Task: estimate the DD-r2SCAN + one-dimensional multiphonon theory with HSE06 coupling result for a Sb_{Hf} center in ordered Hf0.5Zr0.5O2 (Pc) (total magnetic moment 1 μB for q = -4 and 0 μB for q = -5) (remark: one charge is never the lowest (negative U); the same atoms are lower as another defect; an unsure charge correction; the carrier changes its orbital on the way; the repulsion is overstated; such values missed their lab check badly, and real capture can be far faster).
Answer: electron capture cross section by direct multiphonon emission at 300 K for the defect in charge state -4 1.1e-20 cm²

Q: What does PW6B95-D3(BJ)//ωB97X-D3(BJ) give for the reaction of Hf(NH2)3I with NH3 to form Hf(NH2)4 and HI in the gas phase (remark: the same calculation in ωB97M-V missed its lab check on transition metals' reaction enthalpies)?
A: The enthalpy change of the reaction at 298 K is 102.5 kJ mol⁻¹.

Task: estimate the HSE06 + one-dimensional multiphonon theory result for a Rh_{Ti} center in tetragonal STO (total magnetic moment 3 μB for q = +2 and 2 μB for q = +1) (remark: depends on the cell's size; may include a distortion of the host itself; such values missed their lab check badly, and real capture can be far faster).
Answer: hole-capture cross section of the +1 charge state at 300 K, direct multiphonon process 1.1e-15 cm², hole-capture cross section of the +1 charge state at 150 K, direct multiphonon process 1.4e-15 cm², hole-capture cross section of the +1 charge state at 450 K, direct multiphonon process 8.8e-16 cm², direct multiphonon hole capture coefficient at 300 K for the defect in charge state +1 7.1e-09 cm³/s and thermal activation energy of σp near 300 K, hole capture by the defect in charge state +1 -0.01 eV

Task: estimate the r2SCAN+rVV10 result for the reaction Si-C + HBr → Si-Br + H-C of one molecule with one Si-C bond in amorphous SiOCN with 11% H (modelled as Si40O40N18C10H14) (at one 1.86 Å bond picked as typical, with the attacked Si bonded to 2 O, 1 N and 1 C, and the leaving C to 2 H and 2 Si at angles of 109°, 110° and 112° to the bond) (remark: barely checked against measurements; the glass is a bond-switching model; probably about 0.2 eV too low, to judge by coupled cluster on molecules; the highest of 2 saddles; a higher saddle may lie on the way).
Answer: TS energy (relative to the isolated molecule and bare glass) 1.44 eV and Ea (from the molecule's lowest state next to the bond) 2.04 eV

Q: What does r2SCAN+rVV10//rev-vdW-DF2 give for the reaction [CH3][N]1[SiH]2[N]([CH3])[C]12[CH3]* → cyclo[C(CH3)N(CH3)SiHN(CH3)]* on Ni/Si-terminated NiSi(010) (axes b < a < c) (remark: the same calculation in rev-vdW-DF2 missed its lab check; a pose with a barely broken bond is lower; it probably has a faster way to split; an earlier saddle may be higher; further bonds break past the saddle; the top lies below the separated reactants or products)?
A: The barrier height from the adsorbed reactant to the transition state is -0.05 eV.

Task: estimate the r2SCAN+rVV10//rev-vdW-DF2 result for the reaction Cu(P(CH3)3)(acac)* → Cu(CH3C(O)CHC(CH2)O)(P(CH3)3)* + H* on Al-terminated θ-CuAl2(001) precovered with 1.6 acac per nm² (1.83 nm² cell, acac: acetylacetonate) (remark: the same calculation in rev-vdW-DF2 missed its lab check on clean surfaces' barriers; the surface itself rearranges).
Answer: transition-state energy relative to that on the clean surface, both referenced to the gas phase -0.10 eV

Q: What does DFT-PBEsol give for Sc-doped polar orthorhombic HfO2 (Pca2₁) with Sc on 6.25% of cation sites and charge-compensating vacancies on 1.56% of O sites ((001)-oriented film at 0% epitaxial strain, biaxial, one Hf30Sc2O63 special quasirandom structure, uniform switching through the t-phase) (remark: not checked against measurements)?
A: The switching barrier Eb is 66.4 meV per formula unit, the energy offset of the reversed-polarization state from the starting state, without dopant migration is 5.4 meV per formula unit and the half of the polarisation reversal 2P_s along the c-axis is 50.8 μC/cm².

Task: estimate the rev-vdW-DF2 result for an ordered monolayer of the thiol C18H38S (R-SH → RS* + ½ H2, R = octadecyl) on bare (110)-oriented NiAl surface (remark: this kind of calculation missed its lab check).
Answer: more stable of the coverages 3.46 and 4.33 by energy per molecule 3.46 molecules/nm²

Q: What does ωB97X-D3(BJ) give for the gas-phase OA reaction Ru(cod)(CO)2 + CH3OH ⟶ RuH(CH3O)(cod)(CO)2 (cod: 1,5-cyclooctadiene)?
A: The net atomic charge of Ru in the product from Hirshfeld population analysis is 0.33 e.

Q: What does DFT-HSE06 give for an As vacancy near the interface of Al2O3 on As-terminated GaAs(001) (0.7 Å into the GaAs from interface 1, the upper As-terminated (001) face of GaAs against Al2O3, at a site bonded to 2 Al + 2 Ga) (remark: one site in one model; includes a wider rearrangement of the stack; the defect moves or rebonds away from this site; this method missed its lab check; includes rebonding)?
A: The vertical CTL from q = 0 to q = -1 with respect to the GaAs VBM is 0.74 eV, the reorganisation energy released in charge state -1 after vertical charge transition from 0 is 0.36 eV, the vertical CTL from q = -1 to q = 0 with respect to the GaAs VBM is 0.06 eV, the reorganisation energy released in charge state 0 after vertical charge transition from -1 is 0.32 eV and the offset ΔQ of the potential energy minima in the configuration coordinate diagram, 0/-1 is 5.2 amu^½ Å.

Q: What does transition-state theory on rev-vdW-DF2//r2SCAN+rVV10 give for the reaction H* + H* → H2(g) (recombinative desorption) at two bonded surface atoms (Ga-H and As-H) on otherwise clean GaAs(110), strained by −1.5% in its plane (1.31 nm² cell) (remark: r2SCAN+rVV10 missed its lab check on barriers; a higher saddle may lie on the way)?
A: The log₁₀ of the first-order rate constant for barrier crossing at 400 °C, in s⁻¹ is 4.2, the log₁₀ of the first-order rate constant for barrier crossing at 550 °C, in s⁻¹ is 5.9 and the log₁₀ of the first-order rate constant for barrier crossing at 700 °C, in s⁻¹ is 7.0.

Q: What does r2SCAN on r2SCAN+rVV10 geometries give for a surface Pt atom (bonded to 9 Pt, and to O of the adsorbate; level with the adsorbate-free surface's top heavy atom) beside intact adsorbed MeOH on clean Pt(111) surface (adsorbate coverage of 0.94 per nm²)?
A: The ground-state partial charge on Pt from Bader analysis is 0.10 e and the Bader charge of Pt with the core hole (hole charge included) is 0.13 e.

Task: estimate the PBEsol ΔSCF on r2SCAN+rVV10 geometries result for a surface O atom (bonded to Si, and to Sb of the adsorbate; 0.4 Å below the adsorbate-free surface's top heavy atom) beside the adsorbed product of the step O-H* + SbCl3 → O-SbCl2* + HCl on low-cristobalite SiO2 (101) facet terminated by single silanols at 4.9/nm² (adsorbate coverage of 0.61 per nm²) (remark: its lab check passed, but had no case like this; the product may have lower forms; less sure, as electrons probably drifted into a level that the hole pulls down).
Answer: EB(O 1s) (adsorbate-free surface E_vac = 0, calibrated to one experimental line) 537.09 eV and EB(O 1s) − EB(substrate O 1s) -0.85 eV

Task: estimate the harmonic transition-state theory on optB88-vdW//rev-vdW-DF2 result for NH2(a) → NH(a) + H(a) on Ti5Si3(0001)-Si/Ti (remark: the same calculation in rev-vdW-DF2 missed its lab check on barriers; the program warned about an electronic state).
Answer: base-10 logarithm of the forward reaction rate constant in s⁻¹ at 200 °C 9.3, base-10 logarithm of the forward reaction rate constant in s⁻¹ at 300 °C 9.9, base-10 logarithm of the forward reaction rate constant in s⁻¹ at 400 °C 10.4 and log10 of the reverse rate constant in s⁻¹ at 300 °C, per site at unit coverages -6.6

Task: estimate the harmonic transition-state theory on r2SCAN+rVV10//rev-vdW-DF2 result for SiH2Cl2* → SiHCl2* + H* on Cl-precovered, Si-terminated NiSi2(111) (8.7 Cl/nm²) (surface cell area 1.15 nm²) (remark: the same calculation in rev-vdW-DF2 missed its lab check on clean surfaces' barriers; the surface itself rearranges; an adsorbed state may be short-lived).
Answer: log10 of the reverse rate constant in s⁻¹ at 300 °C, per site at unit coverages 4.6

Q: What does r2SCAN on HSE06 geometries give for a Si_{Al} center in θ-aluminum oxide (charge 0, spin 1/2, on the Al site with 4 O at a mean 1.77 Å, about C1 symmetry, nucleus: O with 1 Si at 1.70 Å and 2 Al at 1.82 to 1.83 Å, 1.7 Å from the atom with the most spin) (remark: this charge is never the stable one)?
A: The CQ(¹⁷O) is 3.65 MHz and the spin density integrated over the atom's Voronoi cell is 0.104 electrons.